We ran ωB97M-V/SMD//B3LYP-D4 on the cleavage of the Si–N bond in the silicon nitride model cluster Si(NHSiH3)(OH)2-NHSiH3 by aqueous OH⁻ in the presence of N(CH3)4⁺ (3 additional explicit water molecules, 1 M preassociated etchant, associative pathway) (remark: this method missed its lab check; the change with temperature is unreliable; ωB97M-V's Si-N barriers are far below those from measured etch rates) and found that its Gibbs energy barrier at 80 °C (largest rise from the reactants or any minimum reached first) is 60.9 kJ/mol and its log10 of the Eyring rate per bond in s⁻¹ (80 °C, 1 mol/L of preassociated etchant) is 3.9.
When the aqueous cleavage of the Si-Br bond of Si(SiH3)3-Br (a cluster model of silicon after a halogen's etch) by F⁻ (1 further explicit water, etchant at 1 mol/L, associative path) is calculated with ωB97M-V/SMD//B3LYP-D4 (remark: this method missed its lab check; the change with temperature is unreliable; rough, as its top isn't a saddle; with so few waters the barrier may be far off), the Gibbs energy barrier at 80 °C (largest rise from the reactants or any minimum reached first) is 28.6 kJ/mol and the log10 of the Eyring rate per bond in s⁻¹ (80 °C, 1 mol/L of etchant) is 8.6.
We ran ωB97M-V/SMD//B3LYP-D4 on Ge–Ge bond oxidation in Ge(GeH3)3-GeH3 (a germanium cluster model) by H2SO5 in aqueous solution (+3 explicit H2O, [preassociated etchant] = 1 M, one-step oxidation) (remark: this method missed its lab check; the change with temperature is unreliable; probably too high, as this functional overestimates saddles with a long O-O bond; ωB97M-V's barriers for Ge and SiGe are far above those from measured etch rates) and found that its Gibbs energy barrier at 80 °C (largest rise from the reactants or any minimum reached first) is 152.3 kJ/mol, its log10 of the Eyring rate per bond in s⁻¹ (80 °C, 1 mol/L of preassociated etchant) is -9.7, its Gibbs energy barrier at 130 °C (largest rise from the reactants or any minimum reached first) is 161.0 kJ/mol and its log10 of the Eyring rate per bond in s⁻¹ (130 °C, 1 mol/L of preassociated etchant) is -7.9.
When aqueous-phase scission of the indium–nitrogen bond in InCl2(H2O)-NHIn(OH)2(H2O) (a molecular model for InN) by HF (explicit solvation by 3 further H2O, 1 mol dm⁻³ etchant, mechanism in which the metal first coordinates the new ligand) is calculated with ωB97M-V/SMD//B3LYP-D4 (remark: this method missed its lab check; the change with temperature is unreliable; the metal has fewer neighbors than in many solids, so may react far more easily than its film; the metal may hold too few waters; ωB97M-V's barriers on metals are below measured ones; forms with a further bridge, which can be much lower, were left out), the Gibbs energy barrier at 80 °C (largest rise from the reactants or any minimum reached first) is 55.7 kJ/mol and the log10 of the Eyring rate per bond in s⁻¹ (80 °C, 1 mol/L of etchant) is 4.6.
We ran ωB97M-V/SMD//B3LYP-D4 on the wet-etch reaction in which HF2⁻(aq) breaks the Si-Si bond of silicon native oxide modeled as a SiH(OSiH3)(SiH3)-SiH3 cluster (3 additional explicit water molecules, 1 M etchant, associative mechanism) (remark: this method missed its lab check; the change with temperature is unreliable) and found that its Gibbs energy barrier at 80 °C (largest rise from the reactants or any minimum reached first) is 78.6 kJ/mol and its log10 of the Eyring rate per bond in s⁻¹ (80 °C, 1 mol/L of etchant) is 1.2.
We ran ωB97M-V/SMD//B3LYP-D4 on the aqueous oxidation of the Si-H bond of SiF3-H by ClO⁻ (3 further explicit waters, etchant at 1 mol/L, multistep oxidation) (remark: this method missed its lab check; the change with temperature is unreliable; only the oxidant's O transfer was searched, and its Cl transfer may be much faster) and found that its Gibbs energy barrier at 80 °C (largest rise from the reactants or any minimum reached first, even off the path) is 67.7 kJ/mol and its log10 of the Eyring rate per bond in s⁻¹ (80 °C, 1 mol/L of etchant) is 2.9.
When the aqueous cleavage of the Si-H bond of SiH-H on an edge of a ten-atom cage cut from silicon and capped with H, as on a (100) face (a cluster model of silicon) by OH⁻ with N(CH3)4⁺ (3 further explicit waters, etchant at 1 mol/L, its parts already together, associative path) is calculated with ωB97M-V/SMD//B3LYP-D4 (remark: this method missed its lab check; the change with temperature is unreliable; B3LYP-D4 and ωB97M-V disagree, so the saddle may be misplaced), the Gibbs energy barrier at 80 °C (largest rise from the reactants or any minimum reached first) is 62.3 kJ/mol and the log10 of the Eyring rate per bond in s⁻¹ (80 °C, 1 mol/L of preassociated etchant) is 3.7.
We ran ωB97M-V/SMD//B3LYP-D4 on the aqueous oxidation of the Ge-H bond of GeH(SiH3)2-H (a cluster model of SiGe) by H2O2 with F⁻ (3 further explicit waters, etchant at 1 mol/L, its parts already together, one-step oxidation) (remark: this method missed its lab check; the change with temperature is unreliable; B3LYP-D4 and ωB97M-V disagree, so the saddle may be misplaced; probably too high, as this functional overestimates saddles with a long O-O bond; ωB97M-V's barriers for Ge and SiGe are far above those from measured etch rates) and found that its Gibbs energy barrier at 80 °C (largest rise from the reactants or any minimum reached first) is 170.7 kJ/mol and its log10 of the Eyring rate per bond in s⁻¹ (80 °C, 1 mol/L of preassociated etchant) is -12.4.
We ran ωB97M-V/SMD//B3LYP-D4 on the aqueous oxidation of the In-Sb bond of In(OH)2(H2O)-SbH2 (a cluster model of InSb) by H2O2 (3 further explicit waters, etchant at 1 mol/L, multistep oxidation) (remark: this method missed its lab check; the change with temperature is unreliable; probably too high, as this functional overestimates saddles with a long O-O bond; the metal has fewer neighbors than in many solids, so may react far more easily than its film; the metal may hold too few waters; ωB97M-V's barriers on metals are below measured ones) and found that its Gibbs energy barrier at 80 °C (largest rise from the reactants or any minimum reached first) is 112.4 kJ/mol and its log10 of the Eyring rate per bond in s⁻¹ (80 °C, 1 mol/L of etchant) is -3.8.
When the aqueous cleavage of the Al-P bond of AlCl2(H2O)-PH2 (a cluster model of AlP) by acid hydrolysis with H3O⁺ (3 further explicit waters, etchant at 1 mol/L, hydrolysis) is calculated with ωB97M-V/SMD//B3LYP-D4 (remark: this method missed its lab check; the change with temperature is unreliable; the metal has fewer neighbors than in many solids, so may react far more easily than its film; the metal may hold too few waters; ωB97M-V's barriers on metals are below measured ones), the Gibbs energy barrier at 80 °C (largest rise from the reactants or any minimum reached first) is 57.8 kJ/mol, the log10 of the Eyring rate per bond in s⁻¹ (80 °C, 1 mol/L of etchant) is 4.3, the Gibbs energy barrier at 160 °C (largest rise from the reactants or any minimum reached first) is 74.8 kJ/mol and the log10 of the Eyring rate per bond in s⁻¹ (160 °C, 1 mol/L of etchant) is 3.9.
When the aqueous cleavage of the In-N bond of In(NH2)2(NH3)-NHIn(NH2)2(NH3) (a cluster model of InN) by H2O2 (keeping its O-O bond) (3 further explicit waters, etchant at 1 mol/L, a path on which the metal first binds the new group) is calculated with ωB97M-V/SMD//B3LYP-D4 (remark: this method missed its lab check; the change with temperature is unreliable; the metal has fewer neighbors than in many solids, so may react far more easily than its film; the metal may hold too few waters; ωB97M-V's barriers on metals are below measured ones; forms with a further bridge, which can be much lower, were left out), the Gibbs energy barrier at 80 °C (largest rise from the reactants or any minimum reached first) is 45.3 kJ/mol and the log10 of the Eyring rate per bond in s⁻¹ (80 °C, 1 mol/L of etchant) is 6.2.
We ran ωB97M-V/SMD//B3LYP-D4 on the aqueous cleavage of the Si-C bond of Si(OH)-CH2 at a corner of the cage Si4(CH2)6, whose other corners bear H (a cluster model of SiC) by acid hydrolysis with H3O⁺ (dissociative reaction path, 1 M etchant, 3 added explicit waters) (remark: this method missed its lab check; the change with temperature is unreliable; probably too high, as the hydronium must stay beside the bond) and found that its Gibbs energy barrier at 80 °C (largest rise from the reactants or any minimum reached first) is 168.8 kJ/mol, its log10 of the Eyring rate per bond in s⁻¹ (80 °C, 1 mol/L of etchant) is -12.1, its Gibbs energy barrier at 160 °C (largest rise from the reactants or any minimum reached first) is 184.5 kJ/mol and its log10 of the Eyring rate per bond in s⁻¹ (160 °C, 1 mol/L of etchant) is -9.3.
When Zr–O bond cleavage in Zr(OH)3-OZr(OH)3 (a cluster model of ZrO2) by F⁻ in aqueous solution (explicit solvation by 3 further H2O, 1 mol dm⁻³ etchant, mechanism in which the metal first coordinates the new ligand) is calculated with ωB97M-V/SMD//B3LYP-D4 (remark: this method missed its lab check; the change with temperature is unreliable; the metal has fewer neighbors than in many solids, so may react far more easily than its film; the metal may hold too few waters; ωB97M-V's barriers on metals are below measured ones; forms with a further bridge, which can be much lower, were left out), the Gibbs energy barrier at 80 °C (largest rise from the reactants or any minimum reached first) is 55.1 kJ/mol.
We ran ωB97M-V/SMD//B3LYP-D4 on the aqueous cleavage of the Si-O bond of Si(OH)F2-OSiH3 (a cluster model of SiO2) by water (6 further explicit waters, in pure water, associative path) (remark: this method missed its lab check; the change with temperature is unreliable) and found that its Gibbs energy barrier at 80 °C (largest rise from the reactants or any minimum reached first) is 43.2 kJ/mol, its log10 of the Eyring rate per bond in s⁻¹ (80 °C, in pure water) is 6.5, its Gibbs energy barrier at 160 °C (largest rise from the reactants or any minimum reached first) is 58.0 kJ/mol and its log10 of the Eyring rate per bond in s⁻¹ (160 °C, in pure water) is 6.0.
When aqueous-phase scission of the aluminum–arsenic bond in Al(OH)2(H2O)-AsH2 (a molecular model for AlAs) by HBr (3 additional explicit water molecules, 1 M preassociated etchant, direct pathway without adduct formation) is calculated with ωB97M-V/SMD//B3LYP-D4 (remark: this method missed its lab check; the change with temperature is unreliable; the metal has fewer neighbors than in many solids, so may react far more easily than its film; the metal may hold too few waters; ωB97M-V's barriers on metals are below measured ones), the Gibbs energy barrier at 80 °C (largest rise from the reactants or any minimum reached first) is 52.9 kJ/mol and the log10 of the Eyring rate per bond in s⁻¹ (80 °C, 1 mol/L of preassociated etchant) is 5.0.
When the aqueous cleavage of the Si-O bond of Si(C(CH3)3)(CH3)2-OSiH3 (a cluster model of a silylated oxide or low-k film) by HF (explicit solvation by 3 extra waters, 1 molar etchant, direct channel, not via an adduct) is calculated with ωB97M-V/SMD//B3LYP-D4 (remark: this method missed its lab check; the change with temperature is unreliable), the Gibbs energy barrier at 80 °C (largest rise from the reactants or any minimum reached first) is 129.5 kJ/mol and the log10 of the Eyring rate per bond in s⁻¹ (80 °C, 1 mol/L of etchant) is -6.3.
We ran ωB97M-V/SMD//B3LYP-D4 on the rupture of the Si–N linkage upon OH⁻ attack on SiF3–NHSiH3 (a molecular model of silicon nitride) in aqueous media (no additional explicit H2O molecules, 1 mol/L etchant, associative route) (remark: this method missed its lab check; the change with temperature is unreliable; with so few waters the barrier may be far off; ωB97M-V's Si-N barriers are far below those from measured etch rates) and found that its Gibbs energy barrier at 80 °C (largest rise from the reactants or any minimum reached first) is 117.8 kJ/mol and its log10 of the Eyring rate per bond in s⁻¹ (80 °C, 1 mol/L of etchant) is -4.6.
We ran ωB97M-V/SMD//B3LYP-D4 on the aqueous cleavage of the Si-O bond of SiF3-OSi(OH)3 (a cluster model of SiO2) by H3PO4 (no further explicit waters, etchant at 1 mol/L, associative path) (remark: this method missed its lab check; the change with temperature is unreliable) and found that its Gibbs energy barrier at 80 °C (largest rise from the reactants or any minimum reached first) is 66.7 kJ/mol, its log10 of the Eyring rate per bond in s⁻¹ (80 °C, 1 mol/L of etchant) is 3.0, its Gibbs energy barrier at 160 °C (largest rise from the reactants or any minimum reached first) is 81.8 kJ/mol and its log10 of the Eyring rate per bond in s⁻¹ (160 °C, 1 mol/L of etchant) is 3.1.
We ran ωB97M-V/SMD//B3LYP-D4 on the aqueous cleavage of the Ge-Si bond of Ge(SiH3)(OH)2-SiH3 (a cluster model of SiGe) by OH⁻ (no further explicit waters, etchant at 1 mol/L, associative path) (remark: this method missed its lab check; the change with temperature is unreliable; with so few waters the barrier may be far off; ωB97M-V's barriers for Ge and SiGe are far above those from measured etch rates) and found that its Gibbs energy barrier at 80 °C (largest rise from the reactants or any minimum reached first) is 52.2 kJ/mol and its log10 of the Eyring rate per bond in s⁻¹ (80 °C, 1 mol/L of etchant) is 5.2.
We ran ωB97M-V/SMD//B3LYP-D4 on the aqueous cleavage of the Si-O bond of Si(OH)2F-OH by two HF (3 additional explicit water molecules, 1 M preassociated etchant, associative pathway) (remark: this method missed its lab check; the change with temperature is unreliable) and found that its Gibbs energy barrier at 80 °C (largest rise from the reactants or any minimum reached first) is 54.8 kJ/mol and its log10 of the Eyring rate per bond in s⁻¹ (80 °C, 1 mol/L of preassociated etchant) is 4.8.
We ran ωB97M-V/SMD//B3LYP-D4 on the aqueous cleavage of the Si-O bond of Si(CH2CH2CF3)(CH3)2-OSiH3 (a cluster model of a silylated oxide or low-k film) by OH⁻ (3 further explicit waters, etchant at 1 mol/L, associative path) (remark: this method missed its lab check; the change with temperature is unreliable) and found that its Gibbs energy barrier at 80 °C (largest rise from the reactants or any minimum reached first) is 81.6 kJ/mol and its log10 of the Eyring rate per bond in s⁻¹ (80 °C, 1 mol/L of etchant) is 0.8.
When the rupture of the Si–N linkage of Si(NH2)(OH)2-NHSiH3, a molecular model of silicon nitride, by HF together with HCl in aqueous medium (3 additional explicit water molecules, 1 M preassociated etchant, associative pathway) is calculated with ωB97M-V/SMD//B3LYP-D4 (remark: this method missed its lab check; the change with temperature is unreliable; probably overstates the barrier, as another protonated group would leave first; rough, as its top isn't a saddle; ωB97M-V's Si-N barriers are far below those from measured etch rates), the Gibbs energy barrier at 80 °C (largest rise from the reactants or any minimum reached first) is 24.1 kJ/mol and the log10 of the Eyring rate per bond in s⁻¹ (80 °C, 1 mol/L of preassociated etchant) is 9.3.
We ran ωB97M-V/SMD//B3LYP-D4 on the aqueous oxidation of the Si-H bond of Si(SiH3)(OH)2-H (a cluster model of silicon) by H2O2 with HF (3 further explicit waters, etchant at 1 mol/L, its parts already together, multistep oxidation) (remark: this method missed its lab check; the change with temperature is unreliable; probably too high, as this functional overestimates saddles with a long O-O bond) and found that its Gibbs energy barrier at 80 °C (largest rise from the reactants or any minimum reached first) is 126.7 kJ/mol and its log10 of the Eyring rate per bond in s⁻¹ (80 °C, 1 mol/L of preassociated etchant) is -5.9.
When the aqueous cleavage of the Ge-H bond of GeH3-H by water (helped by H3PO4) (3 further explicit waters, etchant at 1 mol/L, direct path with no adduct) is calculated with ωB97M-V/SMD//B3LYP-D4 (remark: this method missed its lab check; the change with temperature is unreliable; ωB97M-V's barriers for Ge and SiGe are far above those from measured etch rates), the Gibbs energy barrier at 80 °C (largest rise from the reactants or any minimum reached first) is 168.1 kJ/mol, the log10 of the Eyring rate per bond in s⁻¹ (80 °C, 1 mol/L of etchant) is -12.0, the Gibbs energy barrier at 160 °C (largest rise from the reactants or any minimum reached first) is 179.7 kJ/mol and the log10 of the Eyring rate per bond in s⁻¹ (160 °C, 1 mol/L of etchant) is -8.7.